Simulation summary

| formula | symmetry | case | theory | result |
|---|---|---|---|---|
| CdB2GeO6 | R-3 | Zn substituting for Cd, 1 in 4 | r2SCAN meta-GGA | a-axis lattice constant 4.671 Å; length of lattice vector c 15.03 Å; mean dopant–neighbour distance over the 6 closest atoms 2.205 Å; change in cell volume per atom -2.352 % |
| α-Sn | Fd-3m | Mg substituting for Sn, 1 in 32 | r2SCAN meta-GGA | a-axis lattice constant 6.562 Å; mean dopant–neighbour distance over the 4 closest atoms 2.784 Å; change in cell volume per atom -0.218 % |
| trigonal NbW₂MoCo₈ | P3m1 | - | r2SCAN meta-GGA | a-axis lattice constant 4.650 Å; length of lattice vector c 7.610 Å |
| monoclinic BaLa₂SnO₆ | P2₁/c | Pb-for-Sn substitution, 1 in 4 | HSE06 hybrid DFT | a-axis lattice constant 5.862 Å; b-axis lattice constant 6.345 Å; length of lattice vector c 10.56 Å; mean dopant–neighbour distance over the 6 closest atoms 2.178 Å; change in cell volume per atom 1.155 % |
| monoclinic CaPt₂AuO₆ | C2/m | F-for-O substitution (3-fold site), 1 in 18 | DFT (PBEsol) | a-axis lattice constant 7.184 Å; b-axis lattice constant 10.20 Å; length of lattice vector c 3.367 Å; mean dopant–neighbour distance over the 3 closest atoms 2.156 Å; change in cell volume per atom 1.316 % |
| Hg2Zn2SeTe3 | R3m | P substituting for Se, 1 in 4 | r2SCAN meta-GGA | a-axis lattice constant 4.356 Å; length of lattice vector c 43.79 Å; mean dopant–neighbour distance over the 4 closest atoms 2.364 Å; change in cell volume per atom -1.438 % |
| orthorhombic Sr₂AuAg₃Al₄ | C222 | In-for-Al substitution (site 2 of 3), 1 in 12 | r2SCAN meta-GGA | a-axis lattice constant 6.323 Å; b-axis lattice constant 6.343 Å; length of lattice vector c 11.02 Å; mean dopant–neighbour distance over the 4 closest atoms 2.796 Å; change in cell volume per atom 1.241 % |
| orthorhombic SnAl₂O₄ | Ama2 | - | HSE06 hybrid DFT | a-axis lattice constant 8.329 Å; b-axis lattice constant 9.422 Å; length of lattice vector c 5.048 Å |
| trigonal Hf₆CN | P-31c | Pb-for-Hf substitution, 1 in 24 | r2SCAN meta-GGA | a-axis lattice constant 5.617 Å; length of lattice vector c 10.45 Å; mean dopant–neighbour distance over the 2 closest atoms 2.651 Å; change in cell volume per atom 0.554 % |
| tetragonal La₂NiIn₁₀ | I4/mmm | - | r2SCAN meta-GGA | a-axis lattice constant 4.730 Å; length of lattice vector c 30.23 Å |
| rhombohedral SrHgO₂ | R-3m | In-for-Hg substitution, 1 in 7 | r2SCAN meta-GGA | a-axis lattice constant 3.837 Å; length of lattice vector c 19.26 Å; mean dopant–neighbour distance over the 2 closest atoms 2.019 Å; change in cell volume per atom 0.259 % |
| monoclinic Sr₂VNbO₆ | C2/m | Ba-for-Sr substitution, 1 in 6 | DFT (PBEsol) | a-axis lattice constant 9.630 Å; b-axis lattice constant 5.558 Å; length of lattice vector c 5.560 Å; mean dopant–neighbour distance over the 12 closest atoms 2.807 Å; change in cell volume per atom 0.954 % |